Simulation summary

tetragonal MgHg4Te5(001) surface (space group I-4m2, tetragonal) by band alignment (HSE06, as a correction to r2SCAN+rVV10) => margin for making hydrogen at pH 7 by HSE06 -0.45 eV, margin for making oxygen at pH 7 by HSE06 -0.18 eV, limiting margin for splitting neutral water by HSE06 at the most stable face -0.45 eV
PtPS (space group Pbcn), (100) surface by band alignment (HSE06, as a correction to r2SCAN+rVV10) => margin for making hydrogen at pH 7 by HSE06 0.32 eV, margin for making oxygen at pH 7 by HSE06 0.85 eV, limiting margin for splitting neutral water by HSE06 at the most stable face 0.32 eV
Cu2ZnSiTe2S2 (space group C2), (100) surface by band alignment (HSE06, as a correction to r2SCAN+rVV10) => margin for making hydrogen at pH 7 by HSE06 0.83 eV, margin for making oxygen at pH 7 by HSE06 -0.23 eV, limiting margin for splitting neutral water by HSE06 at the most stable face -0.23 eV
chalcopyrite AgInTe2(110) surface, atoms: as cut, against: water by band alignment (HSE06, as a correction to r2SCAN+rVV10) => margin for making hydrogen at pH 7 by HSE06 -0.15 eV, margin for making oxygen at pH 7 by HSE06 -0.10 eV, limiting margin for splitting neutral water by HSE06 -0.15 eV
lithium niobite (LiNbO2), (11-20) facet, atoms: as cut, against: water by band alignment (HSE06, as a correction to r2SCAN+rVV10) => margin for making hydrogen at pH 7 by HSE06 3.09 eV, margin for making oxygen at pH 7 by HSE06 -1.90 eV, limiting margin for splitting neutral water by HSE06 -1.90 eV
monoclinic Ca2Ti3O8(31-1) surface (space group C2/m, monoclinic) by band alignment (HSE06, as a correction to r2SCAN+rVV10) => margin for making hydrogen at pH 7 by HSE06 0.87 eV, margin for making oxygen at pH 7 by HSE06 2.32 eV, limiting margin for splitting neutral water by HSE06 at the most stable face 0.87 eV
Cu2SiTe3 (space group Cc), (010) surface by band alignment (HSE06, as a correction to r2SCAN+rVV10) (remark: a learned potential puts a cut that couldn't be used 0.06 J/m² lower) => margin for making hydrogen at pH 7 by HSE06 -0.02 eV, margin for making oxygen at pH 7 by HSE06 -0.34 eV, limiting margin for splitting neutral water by HSE06 at the most stable face -0.34 eV
triclinic Bi3SbO7(100) surface (space group P-1, triclinic), against: water by band alignment (HSE06, as a correction to r2SCAN+rVV10) (remark: from the mean of two faces 1.4 eV apart) => margin for making hydrogen at pH 7 by HSE06 1.61 eV, margin for making oxygen at pH 7 by HSE06 0.75 eV, limiting margin for splitting neutral water by HSE06 0.75 eV
3R-MoS2(0001) surface (space group R3m, rhombohedral) by band alignment (HSE06, as a correction to r2SCAN+rVV10) => margin for making hydrogen at pH 7 by HSE06 -0.16 eV, margin for making oxygen at pH 7 by HSE06 0.17 eV, limiting margin for splitting neutral water by HSE06 at the most stable face -0.16 eV
hexagonal CaP(10-10) surface (space group P-62m, hexagonal), against: water by band alignment (HSE06, as a correction to r2SCAN+rVV10) => margin for making hydrogen at pH 7 by HSE06 1.73 eV, margin for making oxygen at pH 7 by HSE06 -1.94 eV, limiting margin for splitting neutral water by HSE06 -1.94 eV
tetragonal YZnAsO(100) surface (space group P4/nmm, tetragonal), against: water by band alignment (HSE06, as a correction to r2SCAN+rVV10) => margin for making hydrogen at pH 7 by HSE06 1.65 eV, margin for making oxygen at pH 7 by HSE06 -1.04 eV, limiting margin for splitting neutral water by HSE06 -1.04 eV
monoclinic Mg2CdTe3(010) surface (space group Cc, monoclinic) by band alignment (HSE06, as a correction to r2SCAN+rVV10) => margin for making hydrogen at pH 7 by HSE06 0.71 eV, margin for making oxygen at pH 7 by HSE06 0.93 eV, limiting margin for splitting neutral water by HSE06 at the most stable face 0.71 eV
tetragonal Pb3Ti2O7(001) surface (space group I4/mmm, tetragonal) by band alignment (HSE06, as a correction to r2SCAN+rVV10) (remark: the crystal distorts in a learned potential) => margin for making hydrogen at pH 7 by HSE06 1.59 eV, margin for making oxygen at pH 7 by HSE06 -0.21 eV, limiting margin for splitting neutral water by HSE06 at the most stable face -0.21 eV
monoclinic Ag2Al2TeSe3(001) surface (space group C2, monoclinic) by band alignment (HSE06, as a correction to r2SCAN+rVV10) => margin for making hydrogen at pH 7 by HSE06 0.12 eV, margin for making oxygen at pH 7 by HSE06 0.84 eV, limiting margin for splitting neutral water by HSE06 at the most stable face 0.12 eV
trigonal Sr5Nb4O15(0001) surface (space group P-3c1, trigonal) by band alignment (HSE06, as a correction to r2SCAN+rVV10) => margin for making hydrogen at pH 7 by HSE06 2.03 eV, margin for making oxygen at pH 7 by HSE06 1.13 eV, limiting margin for splitting neutral water by HSE06 at the most stable face 1.13 eV
monoclinic SiAs4Se8(001) surface (space group C2, monoclinic), against: water by band alignment (HSE06, as a correction to r2SCAN+rVV10) => margin for making hydrogen at pH 7 by HSE06 -0.09 eV, margin for making oxygen at pH 7 by HSE06 0.51 eV, limiting margin for splitting neutral water by HSE06 at the most stable face -0.09 eV
rhombohedral HgCd4Te5(11-20) surface (space group R3m, rhombohedral) by band alignment (HSE06, as a correction to r2SCAN+rVV10) => margin for making hydrogen at pH 7 by HSE06 -0.36 eV, margin for making oxygen at pH 7 by HSE06 0.26 eV, limiting margin for splitting neutral water by HSE06 at the most stable face -0.36 eV
monoclinic LiBeN(100) surface (space group P21/c, monoclinic), against: water by band alignment (HSE06, as a correction to r2SCAN+rVV10) => margin for making hydrogen at pH 7 by HSE06 3.85 eV, margin for making oxygen at pH 7 by HSE06 -1.19 eV, limiting margin for splitting neutral water by HSE06 -1.19 eV
Hg4BeSe5 (space group I-4), (210) surface, against: water by band alignment (HSE06, as a correction to r2SCAN+rVV10) => margin for making hydrogen at pH 7 by HSE06 -1.22 eV, margin for making oxygen at pH 7 by HSE06 0.61 eV, limiting margin for splitting neutral water by HSE06 -1.22 eV
orthorhombic HgCd2SeS2(100) surface (space group Imm2, orthorhombic), against: water by band alignment (HSE06, as a correction to r2SCAN+rVV10) => margin for making hydrogen at pH 7 by HSE06 -1.07 eV, margin for making oxygen at pH 7 by HSE06 1.05 eV, limiting margin for splitting neutral water by HSE06 at the most stable face -1.07 eV
tetragonal ZrOTe(001) surface (space group P4/nmm, tetragonal) by band alignment (HSE06, as a correction to r2SCAN+rVV10) => margin for making hydrogen at pH 7 by HSE06 -0.24 eV, margin for making oxygen at pH 7 by HSE06 0.18 eV, limiting margin for splitting neutral water by HSE06 at the most stable face -0.24 eV
LiIn2S3Br (space group R-3m), (01-12) surface by band alignment (HSE06, as a correction to r2SCAN+rVV10) => margin for making hydrogen at pH 7 by HSE06 0.13 eV, margin for making oxygen at pH 7 by HSE06 1.35 eV, limiting margin for splitting neutral water by HSE06 at the most stable face 0.13 eV
Na3Ca3AlSb4 (space group P63mc), (10-10) surface by band alignment (HSE06, as a correction to r2SCAN+rVV10) => margin for making hydrogen at pH 7 by HSE06 2.16 eV, margin for making oxygen at pH 7 by HSE06 -2.54 eV, limiting margin for splitting neutral water by HSE06 at the most stable face -2.54 eV
AgMgGaTe3 (space group Cm), (010) surface by band alignment (HSE06, as a correction to r2SCAN+rVV10) => margin for making hydrogen at pH 7 by HSE06 -0.02 eV, margin for making oxygen at pH 7 by HSE06 -0.06 eV, limiting margin for splitting neutral water by HSE06 at the most stable face -0.06 eV
orthorhombic BiVO4(010) surface, against: water by band alignment (HSE06, as a correction to r2SCAN) => margin for making hydrogen at pH 7 by HSE06 -0.42 eV, margin for making oxygen at pH 7 by HSE06 2.93 eV, limiting margin for splitting neutral water by HSE06 -0.42 eV
BeTe (space group F-43m), (110) surface by band alignment (HSE06, as a correction to r2SCAN+rVV10) => margin for making hydrogen at pH 7 by HSE06 1.00 eV, margin for making oxygen at pH 7 by HSE06 0.30 eV, limiting margin for splitting neutral water by HSE06 at the most stable face 0.30 eV
rhombohedral CdGaSbTe(11-20) surface (space group R3m, rhombohedral) by band alignment (HSE06, as a correction to r2SCAN+rVV10) => margin for making hydrogen at pH 7 by HSE06 -0.18 eV, margin for making oxygen at pH 7 by HSE06 -0.18 eV, limiting margin for splitting neutral water by HSE06 at the most stable face -0.18 eV
monoclinic Ag2HgGeTe3Se(11-2) surface (space group Cm, monoclinic) by band alignment (HSE06, as a correction to r2SCAN+rVV10) => margin for making hydrogen at pH 7 by HSE06 -0.62 eV, margin for making oxygen at pH 7 by HSE06 0.01 eV, limiting margin for splitting neutral water by HSE06 at the most stable face -0.62 eV
BiBO3 (space group P21/c), (100) surface by band alignment (HSE06, as a correction to r2SCAN+rVV10) => margin for making hydrogen at pH 7 by HSE06 2.42 eV, margin for making oxygen at pH 7 by HSE06 0.82 eV, limiting margin for splitting neutral water by HSE06 at the most stable face 0.82 eV
orthorhombic SrSnO2(001) surface (space group Pmmn, orthorhombic) by band alignment (HSE06, as a correction to r2SCAN+rVV10) => margin for making hydrogen at pH 7 by HSE06 0.07 eV, margin for making oxygen at pH 7 by HSE06 0.48 eV, limiting margin for splitting neutral water by HSE06 at the most stable face 0.07 eV
tetragonal Sr2CaTi3O9(110) surface (space group P4/mmm, tetragonal) by band alignment (HSE06, as a correction to r2SCAN+rVV10) (remark: about 1.5 eV more on a face of like energy; the crystal distorts in a learned potential) => margin for making hydrogen at pH 7 by HSE06 0.22 eV
stannite Cu2ZnSiTe4(001) surface by band alignment (HSE06, as a correction to r2SCAN+rVV10) (remark: about 0.3 eV less on a face of like energy) => margin for making hydrogen at pH 7 by HSE06 0.28 eV